Computed values

When RuCoPt2Al6 in P3m1 is calculated with SevenNet-0 (machine-learned potential), the C44 is 31.43 GPa, the Hill-averaged Poisson ratio is 0.379, the longitudinal wave velocity of the polycrystalline aggregate is 4.981 km s⁻¹, the S-wave velocity of the polycrystalline material is 2.196 km s⁻¹ and the θ$_D$ from the mean sound velocity is 296.1 K.
When tetragonal EuLiTeF in P4/nmm, No. 129 is calculated with SevenNet-l3i5 (machine-learned potential), the C44 is 20.50 GPa, the Hill-averaged Poisson ratio is 0.274, the longitudinal wave velocity of the polycrystalline aggregate is 3.415 km s⁻¹, the S-wave velocity of the polycrystalline material is 1.906 km s⁻¹ and the θ$_D$ from the mean sound velocity is 224.9 K.